DFT results

Task: estimate the r²SCAN, against HSE06's band edges result for an interstitial H atom in PbCu₂O₂ [C2/c].
Answer: Hi acceptor level above the VBM 1.57 eV

Task: estimate the r²SCAN+rVV10, against HSE06's band edges result for an interstitial H atom in tribarium diphosphide (Ba₃P₂) [R3̄c].
Answer: Hi acceptor level above the VBM 1.00 eV

Task: estimate the r²SCAN+rVV10, against HSE06's band edges result for an interstitial H atom in tetragonal silver monoiodide [P4/nmm].
Answer: Hi acceptor level above the VBM 1.38 eV